| crystal | case | theory | remark | hydrostatic strain-induced shift in formation energy for charge state q = 0 at ΔV/V = -1.5% [meV] | hydrostatic strain-induced shift in formation energy for charge state q = 0 at ΔV/V = +1.5% [meV] | strain-induced shift in formation energy under -2% in-plane biaxial strain on (001), charge state q = 0 [meV] | strain-induced shift in formation energy under +2% in-plane biaxial strain on (001), charge state q = 0 [meV] | ΔE^f (q = 0, σ ∥ [100], ε = -1%) [meV] | ΔE^f (q = 0, σ ∥ [100], ε = +1%) [meV] |
|---|---|---|---|---|---|---|---|---|---|
| baddeleyite-type hafnium dioxide | Ba–S complex (Ba_Hf–S_O), minimum-energy configuration at every charge state | DFT-HSE06 | not checked against measurements | 380 | -403 | 971 | -964 | 147 | -163 |